Calculations on AuSn2 (Pbca) (r2SCAN structure, axes a < b < c) with PBEsol + Boltzmann transport with a constant mean free path (remark: not checked against measurements) yield a transverse orbital magnetoresistance Δρ/ρ (averaged over three axes, with field times mean free path at 100 T nm) of 7.1 %, a transverse orbital magnetoresistance Δρ/ρ (averaged over three axes, with field times mean free path at 1000 T nm) of 130 %, a longitudinal orbital magnetoresistance Δρ/ρ (averaged over three axes, with field times mean free path at 100 T nm) of 3.2 % and a longitudinal orbital magnetoresistance Δρ/ρ (averaged over three axes, with field times mean free path at 1000 T nm) of 35 %.